DFT results

formula  system  method  remark  harmonic band position averaged over modes with intensities as weights [cm^-1]  ν_anh (Morse estimate) [cm^-1]  harmonic wavenumber ν̃ of the deuterated analogue (D instead of H) [cm^-1]
hydroxylated monoclinic HfO2(-111), with 2.3 terminal OH and 2.3 bridging OH per nm²  band of the symmetric C-H stretch of CH3 bonded to Si (3 modes per cell) at the reacting site after the step O-H* + SiMe3(NMe2) → O-SiMe3* + HNMe2, 1.3 nm² cell  r²SCAN+rVV10  such values missed their lab check in r2SCAN+rVV10; the product may have lower forms  2999  2872  2156